Simulation summary

Q: What does r2SCAN + T-matrix and Boltzmann transport give for a substitutional Ti impurity at the C site in 3C-silicon carbide (q = +2, Ti relaxed off-site to a vacancy–interstitial-like geometry, no electron–phonon scattering, defect density 1e20 cm⁻³, T = 300 K, relaxation time approximation) (remark: this method missed its lab check on dopants that give free carriers; the defect's scattering is probably a little low; may not be converged in the phonon mesh)?
A: The frequency up to which the spectral thermal conductivity integrates to 50% of κ$_{lat}$ is 1.9 THz and the MFP below which phonons contribute 50% of the lattice thermal conductivity is 4300 nm.